- CHf2Mg (R-3m, rhombohedral): DFT-PBEsol bulk modulus 101 GPa
- TiMo2VSi4 (Pmm2): PET-MAD-S 1.6 (machine-learned potential) bulk modulus 173 GPa
- Ta5Re (P4/mmm): SevenNet-l3i5 (machine-learned potential) bulk modulus 219 GPa
- SnHf2SiO8 (C2/m): PET-OMAD-S (machine-learned potential) bulk modulus 216 GPa
- La2Rh (R-3m, rhombohedral): DFT-PBEsol (remark: doubtful: it relaxed to a cell whose proportions differ from the given one's by over 8%) bulk modulus 28 GPa
- B4YZr (P6/mmm, hexagonal): DFT-PBEsol bulk modulus 208 GPa
- AsLi2Tl (Fm-3m, cubic): DFT-PBEsol bulk modulus 42 GPa
- GaNb2Ti (P42/mmc, tetragonal): MACE-MPA-0 (machine-learned potential) bulk modulus 127 GPa
- Al2In (C2/m): DFT-r2SCAN bulk modulus 57 GPa
- Rb2Ag2SeTe (P-6m2): N12 bulk modulus 25 GPa
- BiEu2Na3S6 (C2/m, monoclinic): PET-OMat-S (machine-learned potential) bulk modulus 41 GPa
- CuGaZr (F-43m, cubic): DFT-PBEsol bulk modulus 125 GPa
- AgCuAl6 (Fm-3m): PET-OMAD-S (machine-learned potential) bulk modulus 96 GPa
- SrAg2Au2 (I4/mmm): DFT-PBEsol bulk modulus 78 GPa
- CHfSbTa (P63mc, hexagonal): PET-OMat-S (machine-learned potential) bulk modulus 162 GPa
- AgGa2Hf3 (P4/mmm, tetragonal): DFT-PBEsol bulk modulus 124 GPa